{"formula": "Zr5Al2C3", "sg": "R-3m", "xc": "r²SCAN", "cell volume per atom [Å³ per atom]": 16.6}
{"formula": "Cu2VO5", "sg": "P-1", "xc": "r²SCAN", "cell volume per atom [Å³ per atom]": 10.9}